Calculated properties

Cu (space group Fm-3m), Mg-B pair (Mg on Cu's site and interstitial B), 108-site supercell, 2.27 Å apart, sharing 4 host neighbours, B beside 5 Cu | RPBE on rescaled r²SCAN geometries (remark: not checked against measurements; the lone B has another site of nearly the same energy) | binding energy (positive if they attract): -0.234 eV